Formula & System & Theory & Remark & Site-projected s spin magnetisation (PAW sphere) [electrons] & Spin-up minus spin-down p occupancy of the atom's PAW sphere [electrons] & Local d spin magnetization in the PAW sphere [electrons] \\
\hline
amorphous InGaZnO4 & Ga atom (neighbours O at 1.83, 1.89 and 1.94 Å; nearest metal Zn at 2.87 Å; 1.92 Å from the defect) with the most spin in its sphere at an O vacancy holding one H (charge 0; as H on metal; the missing O was bonded to 1 Ga and 2 Zn; nearest metals Ga at 1.9 Å, Zn at 1.9 Å, Zn at 2.2 Å, Zn at 3.4 Å and Ga at 3.8 Å) & LAK on r2SCAN geometries & a learned potential made the glass; it may ionize in a larger cell; this form is never the stable one in HSE06 & 0.186 & 0.109 & -0.005 \\